Simulation summary

## Cd3Hg2ZnSbSe5 in Cm, two solute atoms far from each other
r²SCAN+D3(BJ) results
remark: doubtful: it includes the strain energy of another functional's geometry
pair association energy (negative favors association): 0.019 eV

## Mg4Sc4Sn4PN11 in P1, intermediate pair
SCAN+rVV10 results
remark: doubtful: it includes the strain energy of another functional's geometry
pair association energy (negative favors association): -0.182 eV

## Rh4LiSn7 in C2/m, near pair
r²SCAN results
remark: doubtful
pair association energy (negative favors association): 0.213 eV

## Mg2Cd4Zn2PTe7 in Cm, near pair
HSE06 results
remark: doubtful: it includes the strain energy of another functional's geometry
pair association energy (negative favors association): -0.127 eV

## Li2H2Zn2C2SeO7 in Pm, intermediate pair
r²SCAN+D4 results
pair association energy (negative favors association): 0.290 eV

## Cd9Se3Te5S in P31m, near pair
B1WC results
remark: doubtful: it includes the strain energy of another functional's geometry
pair association energy (negative favors association): 0.109 eV

## Rb4Sn2Te9I in P1, two solute atoms far from each other
vdW-DF-cx results
remark: doubtful: it includes the strain energy of another functional's geometry
pair association energy (negative favors association): -0.168 eV

## Pt3BSi8P6 in P1, intermediate pair
r²SCAN+rVV10 results
pair association energy (negative favors association): 0.302 eV

## Hf7NbRh2Zn2 in I4/mmm, far pair
HSE06 results
remark: doubtful: it includes the strain energy of another functional's geometry
pair association energy (negative favors association): -0.003 eV

## Ca2Rh2In7Sn in Pmm2, intermediate pair
optB88-vdW results
remark: doubtful: it includes the strain energy of another functional's geometry
pair association energy (negative favors association): 0.077 eV

## BeSe8 in P1, two solute atoms far from each other
rev-vdW-DF2 results
pair association energy (negative favors association): -0.644 eV

## Ba4BO7 in P1, two solute atoms far from each other
MACE-MPA-0+D3(BJ) (machine-learned potential) results
remark: doubtful: the cell, or its vacuum, may be too small for this result
pair association energy (negative favors association): 0.272 eV

## In7HgP4As4 in P1, two solute atoms far from each other
GGA-PBEsol results
remark: doubtful: the cell, or its vacuum, may be too small for this result
pair association energy (negative favors association): 0.088 eV

## Ca4Ir4SO13 in P1, intermediate pair
GGA-PBEsol results
remark: doubtful: the reference from which the result counts may be unsound
pair association energy (negative favors association): -0.347 eV

## Ag4Cu2Al7In in Cm, two solute atoms far from each other
SOGGA11 results
remark: doubtful: it includes the strain energy of another functional's geometry
pair association energy (negative favors association): -0.139 eV

## Na6Ca3Ge3Se2Br16 in P1, far pair
r²SCAN0 results
remark: doubtful: it includes the strain energy of another functional's geometry
pair association energy (negative favors association): -0.057 eV